| formula | symmetry | experimental value | method | remark | result |
|---|---|---|---|---|---|
| Li2CuUO4 | I-4m2 | - | r²SCAN+U | - | largest atomic moment 0.87 μB; magnetisation 0.00 T; lead of parallel spins over the best other order -1.6 meV per magnetic atom |
| NiF3 | R-3 | - | DFT (r2SCAN) | - | largest atomic moment 1.57 μB; magnetisation 0.27 T; lead of parallel spins over the best other order 12 meV per magnetic atom |
| ZrHg7 | Fm-3m | - | DFT (r2SCAN) | - | largest atomic moment 1.04 μB; magnetisation 0.12 T; size of the spin polarisation at Fermi level 18 %; lead of parallel spins over the best other order 35 meV per magnetic atom |
| Cu2OF3 | R-3 | - | DFT (r2SCAN) | - | largest atomic moment 1.12 μB; magnetisation 0.55 T |
| Ni5Te4 | Pmm2 | - | DFT (r2SCAN) | - | largest atomic moment 0.51 μB; magnetisation 0.00 T; size of the spin polarisation at Fermi level 0.0 %; lead of parallel spins over the best other order -6 meV per magnetic atom |
| CsPt3PbBi2 | R-3m | - | DFT (r2SCAN) | the magnetic order is undecided | largest atomic moment 0.08 μB; magnetisation 0.03 T; size of the spin polarisation at Fermi level 39 %; lead of parallel spins over the best other order 2.4 meV per magnetic atom |
| CoF3 | C2/c | CoF3 (R-3c): ordered moment = 4.4 μB (for Co, 4.2 K) | r²SCAN+U | - | largest atomic moment 3.11 μB; magnetisation 0.00 T; lead of parallel spins over the best other order -130 meV per magnetic atom |
| Li2NiFeO4 | P2/m | - | r²SCAN+U | the magnetic order is undecided | largest atomic moment 3.94 μB; magnetisation 0.99 T; size of the spin polarisation at Fermi level 100 %; lead of parallel spins over the best other order 3 meV per magnetic atom |
| RbK7GaSn | P3m1 | - | DFT (r2SCAN) | - | largest atomic moment 0.07 μB; magnetisation 0.01 T; size of the spin polarisation at Fermi level 0.0 % |
| ScTaTcCo | F-43m | - | DFT (r2SCAN) | - | largest atomic moment 1.17 μB; magnetisation 0.00 T; size of the spin polarisation at Fermi level 0.0 %; lead of parallel spins over the best other order -52 meV per magnetic atom |
| MgCrMoO4 | P-4m2 | - | r²SCAN+U | the magnetic order is undecided | largest atomic moment 2.44 μB; magnetisation 0.00 T; lead of parallel spins over the best other order -142 meV per magnetic atom |
| Pb2CoTaO6 | C2/m | - | r²SCAN+U | - | largest atomic moment 3.00 μB; magnetisation 0.00 T; lead of parallel spins over the best other order -28 meV per magnetic atom |
| 1T-LiTiS2 | - | - | DFT (r2SCAN) | the magnetic order is undecided | largest atomic moment 0.67 μB; magnetisation 0.16 T; size of the spin polarisation at Fermi level 37 %; lead of parallel spins over the best other order 2 meV per magnetic atom |
| SrMgZnTe | F-43m | - | r²SCAN+rVV10 | the magnetic order is undecided | largest atomic moment 0.10 μB; magnetisation 0.05 T; size of the spin polarisation at Fermi level 3 % |
| ScNi2Si3 | I4/mmm | - | DFT (r2SCAN) | the magnetic order is undecided | largest atomic moment 0.34 μB; magnetisation 0.05 T; size of the spin polarisation at Fermi level 4 %; lead of parallel spins over the best other order -0.3 meV per magnetic atom |
| double perovskite Ba2DyMoO6 | - | - | DFT (r2SCAN) | 4f moments left out | largest atomic moment 0.53 μB; magnetisation 0.08 T; size of the spin polarisation at Fermi level 100 %; lead of parallel spins over the best other order 18 meV per magnetic atom |